Calculated properties

TlCoCrF<sub>6</sub> [Cm] by r²SCAN+U → hole mass along the b-axis 10 m_e, valence-band hole effective mass at an angle of 23° to the reciprocal axis c* 20 m_e
Mn<sub>3</sub>FeCr<sub>8</sub>O<sub>16</sub> [Cm] by r²SCAN+U → hole mass along the b-axis 8.4 m_e, m<sub>h</sub>* (5° from a) 38 m_e
TiV<sub>3</sub>(PO<sub>4</sub>)<sub>6</sub> [R3] by r²SCAN+U → c-axis hole effective mass 42 m_e
Pr2ScRhO6 [P21/c] by r²SCAN → hole mass along the b-axis 3.6 m_e, valence-band hole effective mass at an angle of 16° to the reciprocal axis c* 3.8 m_e, m<sub>h</sub>* (16° from a) 4.3 m_e
AgHg<sub>2</sub>InS<sub>4</sub> [I-42m] by r²SCAN+rVV10 → effective hole mass parallel to the ab plane 0.84 m_e, c-axis hole effective mass 0.48 m_e
K<sub>3</sub>PmTb<sub>2</sub>Te<sub>6</sub> [C2/m] by r²SCAN+rVV10 → hole mass along the b-axis 0.38 m_e, hole effective mass along a 0.38 m_e, effective hole mass along the ab-plane normal 2.1 m_e
C20H18N4O4 [P-1] by r²SCAN+rVV10 → m<sub>h</sub>* (11° from a) 3.8 m_e, hole effective mass at 17° from the b axis 16 m_e
K<sub>3</sub>Ni(CO<sub>3</sub>)(PO<sub>4</sub>) [Pmmn] by r²SCAN+U → hole mass along the b-axis 12 m_e, hole effective mass along a 16 m_e, c-axis hole effective mass 19 m_e
MnSO3·3H2O [P212121] by r²SCAN+U+rVV10 → c-axis hole effective mass 24 m_e, hole mass along the b-axis 44 m_e
CuCdRhF<sub>6</sub> [P4<sub>2</sub>nm] by r²SCAN → effective hole mass parallel to the ab plane 23 m_e, c-axis hole effective mass 37 m_e
TlCuZrSe<sub>2</sub>S [Cmcm] by r²SCAN → hole effective mass along a 0.26 m_e, c-axis hole effective mass 0.93 m_e
Pr<sub>2</sub>TiO<sub>5</sub> [Pnma] by r²SCAN → hole mass along the b-axis 1.9 m_e, c-axis hole effective mass 2.0 m_e
Na2HgSiS4 [I-4] by r²SCAN+rVV10 → effective hole mass parallel to the ab plane 1.5 m_e, c-axis hole effective mass 2.5 m_e
NaAgBrCl [P-6m2] by r²SCAN+rVV10 → effective hole mass parallel to the ab plane 4.4 m_e, c-axis hole effective mass 0.41 m_e
Pb<sub>2</sub>ZrTiO<sub>6</sub> [P4mm] by r²SCAN → effective hole mass parallel to the ab plane 0.50 m_e, c-axis hole effective mass 1.2 m_e
Ca<sub>2</sub>PuO<sub>6</sub> [Pnnm] by r²SCAN → c-axis hole effective mass 1.9 m_e, hole effective mass along a 3.2 m_e, hole mass along the b-axis 3.5 m_e
NaZnPSe4 [I-4] by r²SCAN+rVV10 → effective hole mass parallel to the ab plane 1.8 m_e, c-axis hole effective mass 8.7 m_e
C11H11N5O5 [P-1] by r²SCAN+rVV10 → m<sub>h</sub>* (2° from a) 5.0 m_e, valence-band hole effective mass at an angle of 7° to the reciprocal axis c* 19 m_e
C<sub>14</sub>H<sub>12</sub>N<sub>4</sub>O<sub>4</sub> [P-1] by r²SCAN+rVV10 → hole mass 21° off [11−1] 6.7 m_e, hole mass 17° off [1−10] 10 m_e, hole mass 17° off [111] 14 m_e
Rb2Sc2In2O7 [P-31m] by r²SCAN → effective hole mass parallel to the ab plane 2.6 m_e, c-axis hole effective mass 2.5 m_e
Na2ZrGeTe4 [P2/m] by r²SCAN+rVV10 → hole effective mass along a 0.11 m_e, hole mass along the b-axis 0.40 m_e, effective hole mass along the ab-plane normal 0.92 m_e
Rb<sub>6</sub>AuH<sub>2</sub>Cl<sub>3</sub> [C2/m] by r²SCAN+rVV10 → hole mass along the b-axis 5.0 m_e, hole mass 22° off [101] 25 m_e
K<sub>3</sub>Pb<sub>2</sub>Cl<sub>8</sub> [P-1] by r²SCAN+rVV10 → hole mass 5° off [1−11] 7.2 m_e, hole mass 4° off [1−1−1] 7.3 m_e
MgMoTeO<sub>6</sub> [P2<sub>1</sub>2<sub>1</sub>2] by r²SCAN+rVV10 → c-axis hole effective mass 3.0 m_e, hole mass along the b-axis 5.5 m_e, hole effective mass along a 7.0 m_e